First-principles data

* NaUO4 (R-3m): MS-PBEl energy of formation -2.35 eV per atom
* copper(II) hexafluorotitanate (I4/m): optB88-vdW largest spin moment on one atom 0.738 μB